HSE predicts that NaCd2BO4 (I-42m, #121) has a magnetic moment of 0.00 Bohr magnetons per atom.

AMSET without the carriers' screening of phonons (r²SCAN's bands fitted to HSE06's, with spin-orbit coupling) gives AgGaTe2 (I-42d, #122) a relative contribution of polar optical phonons to hole scattering in the pure crystal at 300 K of 95 %, a ratio of the maximum p-type power factor along the best axis to the worst-axis power factor at the same carrier concentration (AMSET, 300 K) of 1.3, a p-type PF_max (AMSET, best axis, 300 K) of 11.3 μW/(cm K²), an AMSET electrical conductivity at 300 K for a hole concentration of 10¹⁹ cm⁻³ of 145 S/cm and a hole mobility at p = 10¹⁹ cm⁻³ and 300 K (AMSET) of 91 cm2/V·s.

r²SCAN+rVV10 gives Mg3BiSb (P3m1, #156) a cell volume per atom of 26.7 Å³/atom.

r²SCAN predicts that a Ti6CSe2(100) slab (C2/m, #12) has an E_surf of 1.16 J m⁻².